First-principles data

According to r²SCAN, He hopping between interstitial positions in TiSi (Pnma, no. 62) (highest-lying saddle-point configuration for helium migration in the [010] direction, with 2 Ti and 2 Si beside the migrating atom) has a vibrational energy ħω of He in the fixed host (lower of two modes across the path) of 85 meV and a vibrational energy ħω of He in the fixed host (higher of two modes across the path) of 105 meV.

At the r²SCAN level, the V_Ni–He complex in NiAl (Pm-3m, no. 221) (He with 8 Al and 6 Ni neighbors) shows a vibrational energy ħω of He in the fixed host (lowest of three modes) of 62 meV, a vibrational energy ħω of He in the fixed host (middle of three modes) of 62 meV and a vibrational energy ħω of He in the fixed host (highest of three modes) of 62 meV.